Computed values

## unsupported (100) nanosheet comprising 6 cationic layers of orthorhombic Pca21-ZrO2, polar axis c, 1×2 cell, bare, doped with 1 Nb for Zr and 1 N for O per 51 Å² cell, dopants in the middle layers
PBEsol on r²SCAN+rVV10 geometries results
remark: not checked against measurements; the doped film is only metastable
solution energy of Nb taking up monoclinic NbON and giving off monoclinic ZrO2: 0.566 eV per Nb
abs. change in face-to-face E_vac offset (doped vs. undoped): 0.07 eV